DFT results

According to r2SCAN+rVV10, the (100) surface of ZrCoGe (P4/nmm) (13.3 Å film) has a work function φ of 3.92 eV. According to BLYP, the (11-20) surface of Nb2CSb (R-3m) (6.5 Å film) has a work function φ of 3.50 eV. At the HSE06 hybrid DFT level, the (101) surface of Ba2Ag (I4/mmm) (11.7 Å film) shows a work function φ of 2.34 eV. At the HSE06 hybrid DFT level, the (110) surface of Fe2Ir (C2/m) (7.9 Å film) shows a work function φ of 4.30 eV. According to DFT (PBEsol), the (001) surface of ScNbP (Pnma) (12.3 Å film) has a work function φ of 3.61 eV. According to r2SCAN+D3(BJ), a sheet of TiAsS4 (P2/m) (1 layer) has a work function φ of 6.16 eV. At the r2SCAN meta-GGA level, the (100) surface of TiPd5Cu2 (I4/mmm) (5.9 Å film) shows a work function φ of 4.73 eV. According to BEEF-vdW, the (100) surface of Fe2CoPt (I-4m2) (3.6 Å film) has a work function φ of 4.62 eV. At the r2SCAN meta-GGA level, the (001) surface of SrPt2As2 (P21/c) (13.3 Å film) shows a work function φ of 3.92 eV. At the DFT (PBEsol) level, the (100) surface of YVGe (P4/nmm) (9.6 Å film) shows a work function φ of 3.57 eV. At the HSE06 hybrid DFT level, a (001) film of Co2Ni (about 10 Å thick ({100} on the underlying cubic axes), with Rh for the outermost Co) shows a work function φ of 4.59 eV. At the r2SCAN meta-GGA level, the (100) surface of MgCe2Ni2 (P4/mbm) (11.2 Å film) (remark: doubtful: the cell isn't fully relaxed) shows a work function φ of 2.58 eV. At the r2SCAN meta-GGA level, the (010) surface of Sc3SiSe2 (C2/c) (11.4 Å film) shows a work function φ of 3.75 eV. At the r2SCAN meta-GGA level, a (100) film of Pd2Au2Bi (about 14 Å thick (on the ordered crystal's own axes), with Cu for the outermost Au) shows a work function φ of 4.54 eV. At the BEEF-vdW level, the (10-10) surface of HfTiInN (P-3m1) (8.2 Å film) shows a work function φ of 3.95 eV. According to r2SCAN meta-GGA, the (010) surface of Fe6PdNi5 (Cmmm) (10.6 Å film) has a work function φ of 4.54 eV. At the DFT (PBEsol) level, the (111) surface of Y3Al (Pm-3m) (10.9 Å film) shows a work function φ of 3.48 eV. At the MS-B86bl level, the (10-10) surface of ScTiNi (P-62m) (3.6 Å film) (remark: doubtful) shows a work function φ of 2.79 eV. At the HISS+SOC level, a (100) film of BaPdSn3 (about 10 Å thick, with Pt for the outermost Pd) shows a work function φ of 3.96 eV. According to DFT-LDA, the (11-20) surface of IrCu3 (R-3m) (5.2 Å film) has a work function φ of 4.89 eV. According to DFT (PBEsol), the (10-10) surface of La6RhSn2 (P-62m) (7.3 Å film) has a work function φ of 2.85 eV. According to r2SCAN+D3(BJ)-ATM, the (110) surface of B2 CaPd (12.3 Å film) has a work function φ of 3.10 eV. According to DFT (PBEsol), the (100) surface of Ti2Nb5Mo (I4/mmm) (4.6 Å film) has a work function φ of 4.46 eV. At the r2SCAN meta-GGA level, the (010) surface of Sr3In2Sn2 (Immm) (9.8 Å film) shows a work function φ of 3.27 eV. At the HSE06 hybrid DFT level, the (001) surface of Ta2MoGe2Si4 (C2) (6.6 Å film) shows a work function φ of 4.11 eV. At the HSE12 level, the (11-20) surface of In2CoNiSb2 (R3m) (6.5 Å film) shows a work function φ of 4.56 eV. At the DFT (PBEsol) level, the (100) surface of NiAu2In (I4/mmm) (8.1 Å film) shows a work function φ of 4.80 eV. At the r2SCAN+SOC level, the (010) surface of Ta3W2Mo2 (P-1) (17.9 Å film) (remark: doubtful: a label or description may not fit the structure that was computed) shows a work function φ of 4.39 eV. At the HSEsol level, a (100) film of Hf2IrCo2 (about 10 Å thick (on the ordered crystal's own axes), with Fe for the outermost Co) (remark: doubtful) shows a work function φ of 3.45 eV. According to r2SCAN meta-GGA, the (001) surface of NpSi (Cmcm) (17.0 Å film) has a work function φ of 4.12 eV. According to DFT-LDA, the (110) surface of TaRhCoZn (F-43m) (8.5 Å film) has a work function φ of 4.64 eV. At the r2SCAN meta-GGA level, the (100) surface of Ta2CoSi2 (C2/m) (12.6 Å film) shows a work function φ of 4.31 eV.